DFT results

We ran r2SCAN+rVV10 on a 3-atom Mg cluster on monolayer 1T-PtSe2 (lowest heaped or upright form) and found that its shortest Mg-Mg distance within the cluster is 2.91 Å, its shortest distance to a surface Se atom is 2.64 Å, its net Hirshfeld spin moment on the cluster is 0.0 μB and its adhesion energy against the free cluster frozen in this shape (positive if bound) is 2.91 eV. We ran r2SCAN+rVV10 on a cluster of 4 magnesium atoms on the bare (001) face of C54 TiSi₂ (most favorable stacked or standing-up configuration) (remark: the thin slab distorts; the surface is metastable, as it has a lower form) and found that its shortest Mg-Mg distance within the cluster is 2.92 Å, its shortest distance to a surface Si atom is 2.57 Å, its net Bader charge on the cluster is 2.64 e, its net Hirshfeld spin moment on the cluster is 0.0 μB and its adhesion energy against the free cluster frozen in this shape (positive if bound) is 3.91 eV.